Calculated properties

compound & symmetry & case & theory & remark & result \\
\hline
Mg₂PBr & R3m, rhombohedral & (112̄0) surface plane, 16.9 Å film & PBE+D3(BJ) & doubtful: it includes the strain energy of another functional's geometry & surface energy 0.5 J/m2 \\
Zr2TiN3 & P2/m & neutral C interstitial, 24-atom cell & optB86b-vdW & - & density of electronic states g(E) within roughly 0.4 eV on either side of the Fermi level 0.346 states/eV per atom \\
R-phase BiFeO₃ & - & neutral vacancy on the O sublattice, 40-atom cell, from the pure elements & DFT-PBEsol & - & E_f 3.5 eV \\
ZrP2 & Pnma & (010) surface, 3.5 Å film & DFT-PBE & doubtful: it includes the strain energy of another functional's geometry & surface energy 1.1 J/m2 \\
breithauptite (NiSb) & P6₃/mmc, hexagonal & (101̄0) surface plane, 13.8 Å film & DFT-PBE & - & density of electronic states g(E) within roughly 0.2 eV on either side of the Fermi level 0.640 states/eV per atom \\
ordered Si₀.₃₇₅Ge₀.₆₂₅ & Cm, monoclinic & - & PW91 & doubtful: it includes the strain energy of another functional's geometry & enthalpy of mixing ΔH_mix with respect to pure C2/m silicon and C2/m germanium 14.21 meV atom⁻¹ \\
α-LiAlO2 & R-3m & (11-20) surface, 7.0 Å film & DFT-PBE & doubtful: it includes the strain energy of another functional's geometry & surface energy 2.0 J/m2 \\
ZrSnS₄ & P2/m, monoclinic & ultrathin sheet, 2 layers & DFT (LDA) & - & electron work function 6.7 eV \\
InBP₂ & R3m, rhombohedral & (112̄0) surface plane, 7.4 Å film & DFT-PBEsol & - & computed VBM–CBM gap 0.6 eV \\
L10 AuCu & P4/mmm, tetragonal & (110) surface plane, 8.0 Å film & DFT-r2SCAN & - & computed VBM–CBM gap 0.0 eV \\
CuPt-ordered In2PAs & R3m & - & DFT-PBE & doubtful: it includes the strain energy of another functional's geometry & E_form -0.2 eV per atom \\
ordered Hg₀.₅Zn₀.₅Se & P3m1, trigonal & (112̄0) surface plane, 8.3 Å film & HSE03 & - & EA 4.1 eV \\